Computed values

IrSbSe (Pmn21) by BEEF-vdW => formation energy -0.4 eV/atom